First-principles data

r²SCAN+rVV10 predicts that amorphous Al–Zr–Hf–Si–O–N (24.7 at.% Al, 10.9 at.% Zr, 4.2 at.% Hf, 2.1 at.% Si, 31.4 at.% O and 26.7 at.% N) (remark: a learned potential made the glass) has a gravimetric density of 4.657 g/cm3, an elastic modulus of 165 GPa, an average cation coordination number of 4.82, a bond length averaged over all bonds of 1.976 angstrom and a formation energy relative to the pure elements of -2.42 eV atom⁻¹.